Calculated properties

tetragonal CoAgAl2 (space group P4/mmm, No. 123), spins ferromagnetic by DFT-LDA -> volume per atom 13.2 Å3/atom